Calculated properties

rev-vdW-DF2 gives the reaction Ru(tmm)(CO)3* → Ru(CH2C(CH)CH2)(CO)3* + H* on Ru(0001) precovered with 5.0 O per nm² (1.59 nm² cell, tmm: trimethylenemethane) a C-H bond length in the transition state (breaking bond) of 1.59 Å, an absolute value of the transition-state imaginary frequency, frozen slab of 769 cm^-1, a Bader charge on the adsorbate in the transition state (net) of -0.62 e and a zero-point vibrational energy correction to the forward reaction barrier of -0.13 eV.